{"compound": "pristine β-Si₃N₄(101̄0)", "system": "surface N atom (bonded to 2 Si, and to W of the adsorbate; level with the adsorbate-free surface's top heavy atom; one of 2 alike) beside reacted WF6 (split into F4W (on N) and 2 × F (on Si)), surface coverage 0.76 nm⁻²", "method": "r2SCAN+rVV10", "remark": "other products may be lower", "N-Si bond length (min) [Å]": 1.71, "largest bonded N–Si distance [Å]": 1.72, "interatomic distance of the N-W bond (substrate to adsorbate) [Å]": 2.01}